Simulation summary

Within r²SCAN+rVV10, the Au_Hf defect in 1T-HfS2 is found to have a r_min(Au–S), charge state q = -3 of 2.31 Å and an off-center displacement of Au (charge state -3) of 1.45 Å.